Calculated properties

Formula  Case  Method  Remark  Electric quadrupole coupling constant C_Q of the O-17 nucleus [MHz]
non-crystalline InGaZnO4  O atom (bonded to 1 In, 1 Ga and 2 Zn; 2.68 Å from the defect) at an O vacancy holding one H (charge -1; as H on metal; the missing O was bonded to 1 In and 2 Zn; nearest metals Zn at 1.9 Å, In at 2.2 Å, Zn at 2.4 Å, Ga at 3.0 Å and Zn at 3.5 Å)  LAK on r2SCAN geometries  such values missed their lab check; a learned potential made the glass; metals trap two of the electrons, and in HSE06 such forms are almost never as stable as charge +1  -2.84